HfO2 (Pca21), nearest-neighbor V_Hf–H_i pair, lowest-energy configuration for each charge state | HSE06 (remark: not checked against measurements) | (-/3-) defect level above the top of the valence band: 1.72 eV | linear pressure coefficient of ε(-1/-3) − E_VBM: 8 meV/GPa | pressure coefficient of the (-1/-3) transition level relative to the conduction band, as depth below the CBM: 0 meV/GPa
4H-SiC, Ta_i | G₀W₀@r²SCAN + r²SCAN relaxation energies (remark: a lower state may be missing; spin-orbit coupling matters here, and is left out; less sure for a partly filled d or f shell; an unsure finite-size correction; the host's gap may be too narrow; not converged with the cell's size; not checked against measurements) | (4+/3+) defect level above the top of the valence band: 0.35 eV | (3+/2+) defect level above the top of the valence band: 1.23 eV
S-for-W substitution in a freestanding 2H-phase WS2 monolayer | r²SCAN+rVV10 + spin-orbit coupling (remark: an unsure charge correction; such values missed their lab check) | (-/2-) defect level above the top of the valence band: 2.38 eV | (-/2-) defect level below the bottom of the conduction band: -0.67 eV | vacuum-aligned ε(-1/-2): -3.34 eV
Si2ON2 (Cmc21), Co_i | G₀W₀@r²SCAN + r²SCAN relaxation energies (remark: a lower state may be missing; less sure for a partly filled d or f shell; a charge may not be stable; an unsure finite-size correction; the carriers may be the host's own; the host's gap may be too narrow; not converged with the cell's size; not checked against measurements) | (2-/3-) defect level above the top of the valence band: 6.98 eV
C on S's site beside C on S's site in the same plane in free-standing monolayer 2H-MoS2 | HSE06 (remark: such values missed their lab check) | (+/0) defect level above the top of the valence band: -0.13 eV | (+/0) defect level below the bottom of the conduction band: 2.36 eV | vacuum-aligned ε(+1/0): -6.51 eV | (0/-) defect level above the top of the valence band: 1.50 eV | (0/-) defect level below the bottom of the conduction band: 0.72 eV | vacuum-aligned ε(0/-1): -4.87 eV
CO-for-Se substitution in a suspended 2H-WSe2 monolayer | r²SCAN+rVV10 (remark: such values missed their lab check) | (-/2-) defect level above the top of the valence band: 2.20 eV | (-/2-) defect level below the bottom of the conduction band: -0.49 eV | vacuum-aligned ε(-1/-2): -3.15 eV
beta-Si3N4 (P63/m), Ag_i, overall spin moment 0 μB when the defect charge is +1, 1 μB when it is 0 | r2SCAN (remark: this method missed its lab check) | (+/0) defect level above the top of the valence band: 3.79 eV | (+/0) defect level below the bottom of the conduction band: 1.20 eV
c-Si, Sc_i, overall spin moment 1 μB when the defect charge is +2, 2 μB when it is +1 | DD-r²SCAN (remark: the spin is unsure) | (2+/+) defect level above the top of the valence band: 0.49 eV | (2+/+) defect level below the bottom of the conduction band: 0.66 eV; vs lab value: Si (Fd-3m): defect level below the conduction band 0.5 eV (for Sc, double donor, interstitial)
zinc-blende SiGe (F-43m), Co on Si's site, an ordered alloy, net spin 2 μB at charge -1 and 3 μB at charge -2 | HISS (remark: this method missed its lab check) | (-/2-) defect level above the top of the valence band: 0.70 eV | (-/2-) defect level below the bottom of the conduction band: 0.65 eV
GaInZnO4 (R3m), Gd_Zn | DD-RSH-CAM + a hydrogenic model with r²SCAN's band mass (remark: the host's gap may be too wide; this method missed its lab check; 4f levels left out) | (+/0) defect level above the top of the valence band: 4.44 eV | (+/0) defect level below the bottom of the conduction band: 0.03 eV
bixbyite In2O3 (Ia-3), Co_i | r²SCAN with HSE06 band edges (remark: a lower state may be missing; less sure for a partly filled d or f shell; the host's gap may be too narrow) | (2+/+) defect level above the top of the valence band: 2.29 eV | (2+/+) defect level below the bottom of the conduction band: 0.32 eV
baddeleyite (ZrO2), F_i, net magnetization 1 μB (q = 0), 0 μB (q = -1), metastable geometry for q = -1 | r2SCAN (remark: this method missed its lab check) | (0/-) defect level above the top of the valence band: 1.00 eV | (0/-) defect level below the bottom of the conduction band: 3.15 eV